DFT results

Formula & Symmetry & System & expt. & Method & Remark & Formation energy from the elements [eV atom⁻¹] \\
\hline
monoclinic Mg₆Al₂ScGaO₁₂ & Pm, no. 6 & - & - & MACE-MPA-0 (machine-learned potential) & - & -2.73 \\
cubic ordered Sn₀.₃₇₅Si₀.₆₂₅ & P4̄3m, no. 215 & - & - & DFT (PBE) & - & 0.14 \\
Ru2Fe4Co5Ni & I4/mmm & - & - & r2SCAN meta-GGA & doubtful: it includes the strain energy of another functional's geometry & 0.10 \\
In3GaP2Sb2 & Fmm2 & - & - & PET-MAD-S 1.6 (machine-learned potential) & - & -0.26 \\
Mo2CSi & Pmn21 & - & - & SevenNet-0 (machine-learned potential) & - & -0.20 \\
rhombohedral GaAlNAs & R3m, no. 160 & - & - & r2SCAN+D3(BJ) & doubtful: it includes the strain energy of another functional's geometry & -0.38 \\
monoclinic Ni₂P₂S₃Te₃ & Cm, no. 8 & two-dimensional crystal, layer count 1 & - & DFT-LDA & doubtful: it includes the strain energy of another functional's geometry & -0.10 \\
CdZnGe2O6 & R3 & - & - & DFT (PBEsol) & - & -1.52 \\
ScIn3AlGaN6 & Cm & - & - & DFT (PBE) & - & -0.60 \\
trigonal HfTe₂ (hafnium telluride) & P3̄m1, no. 164 & - & - & r2SCAN meta-GGA & doubtful: it includes the strain energy of another functional's geometry & -0.95 \\
orthorhombic Ga₄AlPAs₄ & Imm2, no. 44 & - & - & vdW-DF & doubtful: it includes the strain energy of another functional's geometry & -0.38 \\
monoclinic In₃P₂As & Cm, no. 8 & - & - & LAK & doubtful: it includes the strain energy of another functional's geometry & -0.43 \\
ScGe2SbSe5 & P3m1 & sheet, 1 layer & - & DFT-LDA & doubtful: it includes the strain energy of another functional's geometry & -0.60 \\
monoclinic TiSi₂O₆ & C2, no. 5 & - & - & MS2 & doubtful: it includes the strain energy of another functional's geometry & -2.79 \\
orthorhombic W₂Co₂BP & Pmn2₁, no. 31 & - & - & TPSS & doubtful: it includes the strain energy of another functional's geometry & -0.45 \\
trigonal In₆P₃SbAs₂ & P31m, no. 157 & - & - & optB86b-vdW & doubtful: it includes the strain energy of another functional's geometry & -0.13 \\
triclinic Ba₂Ag₄HfZrO₈ & P1̄, no. 2 & - & - & DFT (PBEsol) & - & -2.03 \\
Pt6GeSi2 & P-6 & - & - & PET-MAD-S 1.6 (machine-learned potential) & - & -0.55 \\
orthorhombic ordered Hg₀.₅Zn₀.₅F₂ & Cmmm, no. 65 & - & - & PBEsol+D3(BJ) & - & -1.94 \\
orthorhombic NiGe & Pnma, no. 62 & - & - & DFT (PBE) & doubtful: it includes the strain energy of another functional's geometry & -0.30 \\
trigonal MoAlSi (molybdenum aluminum silicide) & P3₂12, no. 153 & - & - & LAK & doubtful: it includes the strain energy of another functional's geometry & -0.37 \\
MnFeTi4O8 & F-43m & - & - & DFT (PBEsol) & - & -2.50 \\
In₅GaTeSe₅ & - & two-dimensional crystal & - & SCAN & doubtful: it includes the strain energy of another functional's geometry & -0.56 \\
α-SnO & - & - & formation enthalpy -280.7 kJ/mol (298 K) & SevenNet-0 (machine-learned potential) & doubtful: it includes the strain energy of another functional's geometry & -1.31 \\